{"compound": "Ag3P11", "space_group": "Cm", "system": "electrons", "method": "HSE06 + SOC", "Seebeck coefficient at room temperature and a carrier concentration of 1e+18 cm⁻³ [μV/K]": -556, "Seebeck coefficient at room temperature and a carrier concentration of 1e+19 cm⁻³ [μV/K]": -359, "Seebeck coefficient at room temperature and a carrier concentration of 1e+20 cm⁻³ [μV/K]": -177, "Seebeck coefficient at room temperature and a carrier concentration of 1e+21 cm⁻³ [μV/K]": -48}
{"compound": "BiTiRuO₆", "space_group": "P312, no. 149", "method": "r²SCAN", "remark": "without LO-TO splitting", "highest Γ-point phonon frequency [cm^-1]": 665}
{"compound": "AuSiAs", "space_group": "C2, no. 5", "system": "600 K", "method": "r²SCAN", "median group velocity of heat-carrying phonons along the direction of lowest thermal conductivity [km/s]": 1.4, "median relaxation time τ of the heat carriers in the most thermally resistive direction [ps]": 71}
{"compound": "Sr2RuIrO6", "space_group": "R-3", "method": "PBEsol+U", "highest infrared-active longitudinal optical mode frequency [cm^-1]": 633}